- TaCoGe in P6_3mc: DFT-PBEsol elastic constant C44 110.8 GPa, Drude plasma energy (in the basal plane) 1.709 eV, resistivity times mean free path, ρλ (mean over directions) 50.82 10⁻¹⁶ Ω m², resistivity times mean free path, ρλ (in the basal plane) 58.84 10⁻¹⁶ Ω m², resistivity times mean free path, ρλ (along c) 39.93 10⁻¹⁶ Ω m², Poisson's ratio (Hill average) 0.279
- Hf2GaB6 in P6/mmm: MACE-MPA-0 (machine-learned potential) elastic constant C44 116.9 GPa, Poisson's ratio (Hill average) 0.239, longitudinal speed of sound in a polycrystal 6.537 km/s, transverse speed of sound in a polycrystal 3.830 km/s, elastic Debye temperature 588.5 K
- CaLaPdGa in F-43m: HSEsol elastic constant C44 25.90 GPa, Poisson's ratio (Hill average) 0.357, longitudinal speed of sound in a polycrystal 3.735 km/s, transverse speed of sound in a polycrystal 1.763 km/s, elastic Debye temperature 205.1 K
- TiPdNiAl in F-43m: DFT-PBEsol elastic constant C44 78.00 GPa, Drude plasma energy (mean over directions) 4.058 eV, resistivity times mean free path, ρλ (mean over directions) 9.805 10⁻¹⁶ Ω m², Poisson's ratio (Hill average) 0.381, longitudinal speed of sound in a polycrystal 5.699 km/s, transverse speed of sound in a polycrystal 2.500 km/s
- PrRhSi in P4/nmm: PET-OMat-S (machine-learned potential) elastic constant C44 43.28 GPa, Poisson's ratio (Hill average) 0.199, longitudinal speed of sound in a polycrystal 3.906 km/s, transverse speed of sound in a polycrystal 2.394 km/s, elastic Debye temperature 285.9 K
- Ti2TaCu6 in P6/mmm: PET-MAD-S 1.6 (machine-learned potential) elastic constant C44 23.48 GPa, Poisson's ratio (Hill average) 0.347, longitudinal speed of sound in a polycrystal 4.676 km/s, transverse speed of sound in a polycrystal 2.261 km/s, elastic Debye temperature 319.6 K
- Sn3C3Si2 in P3m1: MACE-MPA-0 (machine-learned potential) elastic constant C44 32.54 GPa, Poisson's ratio (Hill average) 0.374, Vickers hardness (empirical estimate) 4.378 GPa, longitudinal speed of sound in a polycrystal 5.162 km/s, transverse speed of sound in a polycrystal 2.318 km/s, elastic Debye temperature 301.3 K
- SrAl2SiSn in P3m1: PET-OMAD-S (machine-learned potential) elastic constant C44 9.31 GPa, Poisson's ratio (Hill average) 0.357, longitudinal speed of sound in a polycrystal 4.165 km/s, transverse speed of sound in a polycrystal 1.964 km/s, elastic Debye temperature 226.2 K
- LaYSbO2 in I4mm: MACE-MPA-0 (machine-learned potential) elastic constant C44 11.12 GPa, Poisson's ratio (Hill average) 0.363, longitudinal speed of sound in a polycrystal 4.192 km/s, transverse speed of sound in a polycrystal 1.941 km/s, elastic Debye temperature 234.8 K
- PtAu2In in I-4m2: SevenNet-0 (machine-learned potential) elastic constant C44 15.51 GPa, Poisson's ratio (Hill average) 0.461, longitudinal speed of sound in a polycrystal 3.182 km/s, transverse speed of sound in a polycrystal 0.855 km/s, elastic Debye temperature 110.8 K
- RhNi2Sn in P4/mmm: MACE-MPA-0 (machine-learned potential) elastic constant C44 95.85 GPa, Poisson's ratio (Hill average) 0.310, longitudinal speed of sound in a polycrystal 5.230 km/s, transverse speed of sound in a polycrystal 2.745 km/s, elastic Debye temperature 380.9 K
- Cd2Zn2SeTe3 in P3m1: Stillinger-Weber (force field) elastic constant C44 21.93 GPa, Poisson's ratio (Hill average) 0.309, longitudinal speed of sound in a polycrystal 3.761 km/s, transverse speed of sound in a polycrystal 1.979 km/s, elastic Debye temperature 213.3 K